DFT results

monoclinic BaOsO4Br (C2/m, monoclinic) was studied in r²SCAN+rVV10, where its Br 4p orbital occupancy per atom equals 5.7 and its band center ε_4p − E_VBM of occupied Br states equals -1.69 eV. Within r²SCAN+rVV10, CuIn2Se3I (Cm) is found to have a Cu 3d orbital occupancy per atom of 9.8, a band center ε_3d − E_VBM of occupied Cu states of -1.59 eV, an In 5s orbital occupancy per atom of 1.0, a band center ε_5s − E_VBM of occupied In states of -6.69 eV, an In 5p orbital occupancy per atom of 1.6 and a Se 4p orbital occupancy per atom of 4.6. monoclinic TlEuOs2O8 (C2/c, monoclinic) was studied in DFT-r2SCAN, where its Eu 4f orbital occupancy per atom equals 6.5, its occupied Eu 4f band center relative to the Fermi level equals -0.67 eV, its Os 5d orbital occupancy per atom equals 5.0, its occupied Os 5d band center relative to the Fermi level equals -5.75 eV, its O 2p orbital occupancy per atom equals 4.8 and its occupied O 2p band center relative to the Fermi level equals -4.45 eV. Within DFT-r2SCAN, tetragonal SrCuSeF (P4/nmm, tetragonal) is found to have a Cu 3d orbital occupancy per atom of 9.8, a band center ε_3d − E_VBM of occupied Cu states of -1.99 eV, a Se 4p orbital occupancy per atom of 5.2, a band center ε_4p − E_VBM of occupied Se states of -3.53 eV, a F 2p orbital occupancy per atom of 5.8 and a band center ε_2p − E_VBM of occupied F states of -6.10 eV. tetragonal WCo5Al4 (P4/mmm, tetragonal) was studied in DFT-r2SCAN, where its W 5d orbital occupancy per atom equals 5.0, its occupied W 5d band center relative to the Fermi level equals -3.18 eV, its Co 3d orbital occupancy per atom equals 8.0, its occupied Co 3d band center relative to the Fermi level equals -2.31 eV, its Al 3p orbital occupancy per atom equals 2.4 and its occupied Al 3p band center relative to the Fermi level equals -4.46 eV. orthorhombic La5Si2As2 (Cmce, orthorhombic) was studied in r²SCAN+rVV10, where its La 5d orbital occupancy per atom equals 2.1, its La 4f orbital occupancy per atom equals 0.2, its occupied La 4f band center relative to the Fermi level equals -1.74 eV, its Si 3p orbital occupancy per atom equals 2.9, its occupied Si 3p band center relative to the Fermi level equals -2.02 eV and its As 4s orbital occupancy per atom equals 1.5. Within DFT-r2SCAN, tetragonal TiFeAs (P4/nmm, tetragonal) is found to have a Ti 3d orbital occupancy per atom of 3.1, an occupied Ti 3d band center relative to the Fermi level of -2.18 eV, a Fe 3d orbital occupancy per atom of 6.8, an occupied Fe 3d band center relative to the Fermi level of -2.90 eV, an As 4s orbital occupancy per atom of 1.5 and an occupied As 4s band center relative to the Fermi level of -12.64 eV. triclinic AgPbF6 (P-1, triclinic) was studied in DFT-r2SCAN, where its Ag 4d orbital occupancy per atom equals 9.2, its band center ε_4d − E_VBM of occupied Ag states equals -2.21 eV, its Pb 6s orbital occupancy per atom equals 0.8, its band center ε_6s − E_VBM of occupied Pb states equals -7.45 eV, its Pb 6p orbital occupancy per atom equals 0.6 and its band center ε_6p − E_VBM of occupied Pb states equals -4.14 eV. tetragonal ScFe4Ga8 (I4/mmm, tetragonal) was studied in DFT-r2SCAN, where its Ga 4p orbital occupancy per atom equals 2.3 and its occupied Ga 4p band center relative to the Fermi level equals -4.32 eV. tetragonal Pd5BiSb (P4/mmm, tetragonal) was studied in DFT-r2SCAN, where its Sb 5s orbital occupancy per atom equals 1.5, its occupied Sb 5s band center relative to the Fermi level equals -10.67 eV, its Sb 5p orbital occupancy per atom equals 3.3 and its occupied Sb 5p band center relative to the Fermi level equals -4.49 eV. Within r²SCAN+U, Cs2V3MoF12 (R-3m) is found to have a Cs 5p orbital occupancy per atom of 6.0, an occupied Cs 5p band center relative to the Fermi level of -9.65 eV, a V 3d orbital occupancy per atom of 3.2, an occupied V 3d band center relative to the Fermi level of -1.88 eV, a Mo 4d orbital occupancy per atom of 3.8 and an occupied Mo 4d band center relative to the Fermi level of -4.89 eV. hexagonal Hf3Ir2CuAl3 (P-62m, hexagonal) was studied in DFT-r2SCAN, where its Hf 5d orbital occupancy per atom equals 3.0, its occupied Hf 5d band center relative to the Fermi level equals -3.07 eV, its Ir 5d orbital occupancy per atom equals 8.0, its occupied Ir 5d band center relative to the Fermi level equals -3.42 eV, its Cu 3d orbital occupancy per atom equals 9.7 and its occupied Cu 3d band center relative to the Fermi level equals -4.25 eV. Within DFT-r2SCAN, cubic TiIrZnGa (F-43m, cubic) is found to have a Ga 4s orbital occupancy per atom of 1.2, a band center ε_4s − E_VBM of occupied Ga states of -7.92 eV, a Ga 4p orbital occupancy per atom of 2.9 and a band center ε_4p − E_VBM of occupied Ga states of -4.00 eV. monoclinic MnNb(PO4)2 (P2_1/m, monoclinic) was studied in r²SCAN+U, where its O 2p orbital occupancy per atom equals 5.0 and its band center ε_2p − E_VBM of occupied O states equals -5.89 eV. monoclinic BaPtAuSb2 (P2_1/m, monoclinic) was studied in r²SCAN+rVV10, where its Sb 5s orbital occupancy per atom equals 1.7, its occupied Sb 5s band center relative to the Fermi level equals -9.59 eV, its Sb 5p orbital occupancy per atom equals 3.8 and its occupied Sb 5p band center relative to the Fermi level equals -3.42 eV. Within r²SCAN+rVV10, monoclinic ordered Sr0.5Ca0.5PbBr4 (P2/m, monoclinic) is found to have a Pb 6s orbital occupancy per atom of 2.0, a band center ε_6s − E_VBM of occupied Pb states of -6.32 eV, a Pb 6p orbital occupancy per atom of 1.3, a Br 4p orbital occupancy per atom of 5.6 and a band center ε_4p − E_VBM of occupied Br states of -1.58 eV. Within DFT-r2SCAN, monoclinic La3NiRh (C2/m, monoclinic) is found to have a La 5d orbital occupancy per atom of 2.1, an occupied La 5d band center relative to the Fermi level of -1.87 eV, a La 4f orbital occupancy per atom of 0.2, an occupied La 4f band center relative to the Fermi level of -1.87 eV, a Ni 3d orbital occupancy per atom of 8.9 and an occupied Ni 3d band center relative to the Fermi level of -1.90 eV. Within DFT-r2SCAN, orthorhombic Tm3B5O12 (Pmna, orthorhombic) is found to have a Tm 5d orbital occupancy per atom of 1.2, a band center ε_5d − E_VBM of occupied Tm states of -3.19 eV, a B 2p orbital occupancy per atom of 1.0, a band center ε_2p − E_VBM of occupied B states of -5.47 eV, an O 2p orbital occupancy per atom of 4.9 and a band center ε_2p − E_VBM of occupied O states of -3.12 eV. Within r²SCAN+rVV10, C14H32N2O8P2 (P-1) is found to have a C 2p orbital occupancy per atom of 2.6, a band center ε_2p − E_VBM of occupied C states of -5.41 eV, a H 1s orbital occupancy per atom of 0.7, a band center ε_1s − E_VBM of occupied H states of -5.38 eV, a P 3p orbital occupancy per atom of 3.3 and a band center ε_3p − E_VBM of occupied P states of -2.63 eV. Within DFT-r2SCAN, ScZnGaGe (Pmmm) is found to have a Ga 4p orbital occupancy per atom of 2.4, an occupied Ga 4p band center relative to the Fermi level of -3.78 eV, a Ge 4s orbital occupancy per atom of 1.5, an occupied Ge 4s band center relative to the Fermi level of -8.73 eV, a Ge 4p orbital occupancy per atom of 3.0 and an occupied Ge 4p band center relative to the Fermi level of -3.55 eV. LaIr4In (F-43m) was studied in DFT-r2SCAN, where its La 5d orbital occupancy per atom equals 2.5, its occupied La 5d band center relative to the Fermi level equals -3.08 eV, its La 4f orbital occupancy per atom equals 0.2, its occupied La 4f band center relative to the Fermi level equals -1.85 eV, its Ir 5d orbital occupancy per atom equals 7.9 and its occupied Ir 5d band center relative to the Fermi level equals -2.73 eV. CaMg2Zn2Ga2 (R-3m) was studied in DFT-r2SCAN, where its Zn 3d orbital occupancy per atom equals 10, its occupied Zn 3d band center relative to the Fermi level equals -7.68 eV, its Ga 4s orbital occupancy per atom equals 1.6, its occupied Ga 4s band center relative to the Fermi level equals -6.68 eV, its Ga 4p orbital occupancy per atom equals 3.8 and its occupied Ga 4p band center relative to the Fermi level equals -2.42 eV. hexagonal Sc3GaO (P6_3/mmc, hexagonal) was studied in DFT-r2SCAN, where its O 2p orbital occupancy per atom equals 4.9 and its occupied O 2p band center relative to the Fermi level equals -6.83 eV. Within r²SCAN+rVV10, tetragonal Ca3MgTe4 (P4/mmm, tetragonal) is found to have a Te 5s orbital occupancy per atom of 1.8, a band center ε_5s − E_VBM of occupied Te states of -10.23 eV, a Te 5p orbital occupancy per atom of 5.4 and a band center ε_5p − E_VBM of occupied Te states of -1.78 eV.